Calculated properties

r2SCAN+rVV10 run on La4Ag3Sb8 [I-42m, #121] finished: abs. cross section per particle volume (small sphere in water, 400–700 nm) = 14 μm²/μm³, abs. cross section per particle volume (small sphere in water, 700–1350 nm) = 9.5 μm²/μm³
DFT (r2SCAN) run on CaLaRh2In4 [Amm2] finished: abs. cross section per particle volume (small sphere in water, 400–700 nm) = 16 μm²/μm³, abs. cross section per particle volume (small sphere in water, 700–1350 nm) = 6.7 μm²/μm³
DFT (r2SCAN) run on RuRh2Pd [R-3m, #166] finished: abs. cross section per particle volume (small sphere in water, 400–700 nm) = 6.9 μm²/μm³, abs. cross section per particle volume (small sphere in water, 700–1350 nm) = 1.3 μm²/μm³
DFT (r2SCAN) run on Sc3Ni2Au [P4/mmm, #123] finished: abs. cross section per particle volume (small sphere in water, 400–700 nm) = 22 μm²/μm³, abs. cross section per particle volume (small sphere in water, 700–1350 nm) = 9.5 μm²/μm³